First-principles data

Task: estimate the PET-OMAD-S+D3(BJ) (machine-learned potential) result for demicheleite-(I) (bismuth sulfide iodide) (under uniaxial strain of -4.5% in the [100] direction, other dimensions fixed).
Answer: strain energy 10.89 meV per atom and uniaxial stress (+ tensile, − compressive) -3.122 GPa

Q: What does PET-OMat-S (machine-learned potential) give for LiMg2 intermetallic (#164) (+1.5% uniaxial strain parallel to [11-20])?
A: The strain energy is 0.463 meV per atom and the uniaxial stress (+ tensile, − compressive) is 0.442 GPa.

Task: estimate the DFT (PBE) result for TaNbO5 (Pmm2) (+2% biaxial strain in the (100) plane).
Answer: strain energy 8.713 meV per atom and average of the two in-plane principal stresses (tension taken as positive) 4.841 GPa

Q: What does MACE-MPA-0 (machine-learned potential) give for magnesium cadmium telluride (MgCd2Te3) (#156) (-2.4% uniaxial strain parallel to [11-20])?
A: The strain energy is 2.288 meV per atom and the uniaxial stress (+ tensile, − compressive) is -0.863 GPa.

Task: estimate the DFT (PBEsol) result for platinum palladium nickel silicide (Pt4Pd3NiSi8) (#6) ((001) in-plane biaxial strain of +2%) (remark: doubtful).
Answer: strain energy 10.27 meV per atom

Task: estimate the DFT (LDA) result for SnBi4Te7 (P-3m1) (+1.5% biaxial strain in the (0001) plane, other dimensions held).
Answer: strain energy 4.638 meV per atom and average of the two in-plane principal stresses (tension taken as positive) 1.463 GPa

Task: estimate the DFT (PBE) result for Mn6FeNi7 intermetallic (#123) ((001) in-plane biaxial strain of -3%) (remark: doubtful).
Answer: strain energy -1.017 meV per atom

Q: What does PET-MAD-S 1.6 (machine-learned potential) give for a sheet of HfZrSe4 (+1% uniaxial strain along a shortest lattice vector)?
A: The strain energy is 0.774 meV per atom and the uniaxial stress (tension positive) is 0.612 N/m.

Task: estimate the rigid-ion Morse (force field) result for GeSi3O8 (P3) (-1.5% biaxial strain in the (0001) plane, other dimensions held).
Answer: strain energy 3.491 meV per atom and average of the two in-plane principal stresses (tension taken as positive) -1.737 GPa

Q: What does DFT (LDA) give for Pb2ZrTiO6 (Pmm2) (+3.38% shear strain between [100] and [001])?
A: The strain energy is -0.096 meV per atom and the shearing stress is 0.941 GPa.

Task: estimate the CHGNet 0.3.0 (machine-learned potential) result for ordered In0.5Ga0.25Al0.25P (#8) ((001) in-plane biaxial strain of -2%).
Answer: strain energy 2.588 meV per atom and average of the two in-plane principal stresses (tension taken as positive) -0.722 GPa

Q: What does MACE-MPA-0+D3(BJ) (machine-learned potential) give for ordered Mo0.75W0.25S2 (#44) (-0.75% uniaxial strain parallel to [001])?
A: The strain energy is 0.874 meV per atom and the uniaxial stress (+ tensile, − compressive) is -2.083 GPa.

Task: estimate the PET-OMAD-S (machine-learned potential) result for Ba3Al2Si2 (Immm) (-1.5% biaxial strain in the (100) plane).
Answer: strain energy 3.290 meV per atom and average of the two in-plane principal stresses (tension taken as positive) -1.155 GPa

Q: What does PET-OMAD-S (machine-learned potential) give for iron tetraboride (#58) (ε_biax = +3% in the (010) plane, all other strains zero)?
A: The strain energy is 20.45 meV per atom and the average of the two in-plane principal stresses (tension taken as positive) is 14.55 GPa.

Q: What does MACE-MPA-0 (machine-learned potential) give for ordered In0.5Ga0.5N (#156) ((0001) in-plane biaxial strain of -1.2%)?
A: The strain energy is 3.047 meV per atom and the average of the two in-plane principal stresses (tension taken as positive) is -2.981 GPa.

Task: estimate the DFT (r2SCAN) result for ordered InP0.6As0.4 (#8) (-1.5% uniaxial strain parallel to [001]).
Answer: strain energy 1.987 meV per atom and uniaxial stress (+ tensile, − compressive) -1.576 GPa

Task: estimate the PET-MAD-S 1.6 (machine-learned potential) result for scandium gallium oxide (ScGaO3) (#62) (-0.75% uniaxial strain parallel to [001]).
Answer: strain energy 0.455 meV per atom and uniaxial stress (+ tensile, − compressive) -1.890 GPa

Task: estimate the DFT (r2SCAN) result for magnesium cadmium zinc oxide (MgCd2Zn3O6) (#8) (ε_biax = +3.6% in the (100) plane, all other strains zero) (remark: doubtful: two programs disagree under PBEsol).
Answer: strain energy 26.97 meV per atom

Task: estimate the PBE+D3(BJ) result for tin cadmium telluride (SnCdTe2) (#160) (+1.5% shear deformation between [1-100] and [11-20]).
Answer: strain energy 0.288 meV per atom and shearing stress 0.183 GPa

Task: estimate the MACE-MPA-0 (machine-learned potential) result for lead tin titanium oxide (Pb2SnTiO6) (#99) ((001) in-plane biaxial strain of -2%) (remark: doubtful: it relaxed to a cell whose proportions differ from the given one's by over 8%).
Answer: strain energy -3.691 meV per atom and average of the two in-plane principal stresses (tension taken as positive) 1.703 GPa

Task: estimate the Stillinger-Weber (force field) result for mercuric sulfide (#186) (+3.38% shear deformation between [11-20] and [1-100]).
Answer: strain energy 2.179 meV per atom and shearing stress 0.819 GPa

Q: What does PET-OMat-S (machine-learned potential) give for Ti3Ta3C4Si2 (P3m1) (+1.6% biaxial strain in the (0001) plane, other dimensions held)?
A: The strain energy is 8.929 meV per atom and the average of the two in-plane principal stresses (tension taken as positive) is 6.870 GPa.

Task: estimate the optB88-vdW result for Hg5Se4Te (I-4m2) (+1.5% uniaxial strain along [100], other dimensions held).
Answer: strain energy 1.356 meV per atom and uniaxial stress (+ tensile, − compressive) 0.895 GPa

Q: What does MACE-MPA-0 (machine-learned potential) give for Ti3C2Si (#194) ((0001) in-plane biaxial strain of +2.4%)?
A: The strain energy is 18.53 meV per atom and the average of the two in-plane principal stresses (tension taken as positive) is 9.705 GPa.

Q: What does PET-OMAD-S+D3(BJ) (machine-learned potential) give for CdI2-type hafnium disulphide ((0001) in-plane biaxial strain of -3%)?
A: The strain energy is 19.46 meV per atom and the average of the two in-plane principal stresses (tension taken as positive) is -5.313 GPa.

Task: estimate the DFT (PBE) result for zinc-blende ZnSe (#216) ((001) in-plane biaxial strain of -3%).
Answer: strain energy 9.377 meV per atom and average of the two in-plane principal stresses (tension taken as positive) -2.205 GPa

Task: estimate the SevenNet-l3i5 (machine-learned potential) result for vanadium molybdenum carbide (VMoC) (#156) ((11-20) in-plane biaxial strain of -1%).
Answer: strain energy 2.469 meV per atom and average of the two in-plane principal stresses (tension taken as positive) -3.355 GPa

Q: What does PET-OMat-S (machine-learned potential) give for W3GeSi5 (Cm) (-3% biaxial strain in the (010) plane)?
A: The strain energy is 44.34 meV per atom and the average of the two in-plane principal stresses (tension taken as positive) is -18.45 GPa.

Q: What does EAM (force field) give for Fe7Co5Ni2 (P2/m) (+2% biaxial strain in the (001) plane)?
A: The strain energy is 4.868 meV per atom and the average of the two in-plane principal stresses (tension taken as positive) is 3.462 GPa.

Q: What does DFT (r2SCAN) give for ordered Mg0.25Cd0.5Zn0.25O (#6) (+1.8% shear deformation between [100] and [010])?
A: The strain energy is 0.403 meV per atom and the shearing stress is 0.506 GPa.

Task: estimate the DFT (PBEsol) result for rock-salt cesium chloride (-2% uniaxial strain parallel to [110]).
Answer: strain energy 0.651 meV per atom and uniaxial stress (+ tensile, − compressive) -0.247 GPa

Task: estimate the DFT (PBEsol) result for ordered SrHf0.5Zr0.5N2 (#12) (under uniaxial strain of +4.5% in the [100] direction, other dimensions fixed).
Answer: strain energy 29.18 meV per atom and uniaxial stress (+ tensile, − compressive) 14.44 GPa